Computed values

r2SCAN meta-GGA run on CuPdSn4 in I4/mcm finished: per-atom electron population of the occupied Pd(4d) states = 9.3, occupied Pd 4d band center relative to the Fermi level = -3.82 eV, per-atom electron population of the occupied Cu(3d) states = 9.8, occupied Cu 3d band center relative to the Fermi level = -3.22 eV, per-atom electron population of the occupied Sn(5s) states = 1.6, occupied Sn 5s band center relative to the Fermi level = -7.11 eV
r2SCAN+U run on Cs2NiIrO6 in P-3m1 finished: max. atomic-sphere spin moment ms = 1.07 μB
r2SCAN meta-GGA run on Al2SnY2 in P4/mbm, Sn-119 Mossbauer data finished: Sn isomer shift δ (vs. CaSnO3 or SnO2) = 1.73 mm/s, Sn quadrupole splitting = 0.73 mm/s, main component Vzz of the EFG tensor at Sn = -8.83 ×10²¹ V/m², EFG asymmetry (Sn) = 0.00
r2SCAN+U run on MgO12P3TiW in Cc finished: stiffness matrix element C46 = -5.3 GPa
r2SCAN meta-GGA run on Ca2Ge4Rh5 in Fmmm finished: main component Vzz of the EFG tensor at Ca = 1.47 ×10²¹ V/m², EFG asymmetry (Ca) = 0.77, unsigned quadrupole coupling constant (QCC) of Ca = 1.45 MHz, position of the highest-frequency peak in the calcium NQR spectrum = 0.291 MHz, main component Vzz of the EFG tensor at Ge = -11.8 ×10²¹ V/m², EFG asymmetry (Ge) = 0.76
r2SCAN+rVV10 run on CuAu-type In0.5Ga0.5As finished: rigidity modulus = 36.0 GPa, Young modulus = 91.5 GPa, Poisson ratio (ν) = 0.27, mass density = 5.50 g cm⁻³, bulk modulus under hydrostatic loading = 66.4 GPa, universal anisotropic index = 0.54
r2SCAN meta-GGA run on HfZrMoPt in P4mm finished: rigidity modulus = 58.7 GPa, Young modulus = 159 GPa, Poisson ratio (ν) = 0.35, mass density = 12.8 g cm⁻³, bulk modulus under hydrostatic loading = 176 GPa, universal anisotropic index = 0.25
r2SCAN meta-GGA run on AgFePd2 in R-3m finished: Fe–Pd nearest-neighbor distance = 2.61 Å, nearest-neighbour Ag–Ag distance = 2.79 Å